Calculated properties

According to DFT-r2SCAN, a C-on-As substitution in zinc blende AlAs (space group F-43m) (tetrahedral Td center with net charge -1) has an average C–Al bond length (4 bonds of the defect C, 64-site supercell, single k-point) of 2.028 Å and a total spin moment m_spin of 0 μ_B.